According to r2SCAN, tetragonal BeZnGa$_4$SnGeP$_8$ (P$\bar{4}$2m, no. 111) has a net magnetization of 0.00 μ_B/atom.
At the r2SCAN level, L12 ZrAl3 (Pm-3m) shows a net magnetization of 0.00 μ_B/atom.